bare Cu(111), surface Cu atom (bonded to 9 Cu, and to 2 C of the adsorbate; 0.1 Å above the adsorbate-free surface's top heavy atom; one of 2 alike) beside intact adsorbed 3-hexyne, coverage 0.67 per nm² by r2SCAN ΔSCF on r2SCAN+rVV10 geometries (remark: its lab check passed, but had no case like this) -> core-level Cu 2p3/2 binding energy (from the Fermi level, calibrated to one measured line) 932.81 eV, core-level Cu 2p3/2 binding-energy shift (relative to the substrate's own line) 0.01 eV, initial-state part of the Cu 2p3/2 shift (relative to the substrate's own line) 0.14 eV, final-state (screening) part of the Cu 2p3/2 shift (relative to the substrate's own line) -0.13 eV